{"formula": "Ge dangling bond with three O back-bonds plus an added H atom near the interface between GeO2 and Ge(110)", "case": "d_int = 2.0 Å (in a-GeO2, from interface #2)", "xc": "HSE06", "remark": "one site in one model; a lower structure may be missing; not checked against measurements", "energy of passivation with H2 molecules as the source or sink of atoms (E_F midway between the Ge VBM and CBM, negative if exothermic) [eV]": -1.16}
{"formula": "normal As–As bond plus one extra H atom near the interface of Al2O3 with As-terminated In0.5Ga0.5As(001)", "case": "1.2 Å inside In0.5Ga0.5As from interface 2, where its bottom As-terminated (001) surface meets Al2O3", "xc": "r2SCAN", "remark": "one site in one model; a lower state of another sort isn't counted; the passivant doesn't stay bonded at the defect; not checked against measurements", "passivation energy referenced to molecular H2 (negative = exothermic, E_F at mid-gap of In0.5Ga0.5As) [eV]": -0.39}